intermetallic CoGa2 (Cmcm), (001) surface plane, 17.2 Å film
functional: DFT-PBEsol
E_surf: 1.60 J m⁻²

Ga2PBi (I-42d), (110) surface, 4.2 Å film
functional: SCAN
remark: doubtful: it includes the strain energy of another functional's geometry
E_surf: 0.48 J m⁻²

intermetallic Pd4Cu5 (I4/mmm), (100) surface plane, 8.0 Å film
functional: DFT-r2SCAN
E_surf: 1.79 J m⁻²

intermetallic Ti2NiAl3 (P63/mmc), (10-10) surface plane, 8.8 Å film
functional: HSE12s
remark: doubtful: it includes the strain energy of another functional's geometry
E_surf: 1.84 J m⁻²

paramontroseite VO2 (Pnma), (100) surface plane, 18.5 Å film
functional: DFT-HSE06
remark: doubtful: it includes the strain energy of another functional's geometry
E_surf: 0.62 J m⁻²

intermetallic BaMg3 (Fm-3m), (110) surface plane, 22.0 Å film
functional: PET-MAD-S 1.6 (machine-learned potential)
E_surf: 0.46 J m⁻²

Ti4InSnC2 (P-6m2), (11-20) surface, 7.8 Å film
functional: DFT-PBEsol
E_surf: 2.35 J m⁻²

InVO4-V, (001) surface plane, 9.8 Å film
functional: N12
remark: doubtful: it includes the strain energy of another functional's geometry
E_surf: 0.80 J m⁻²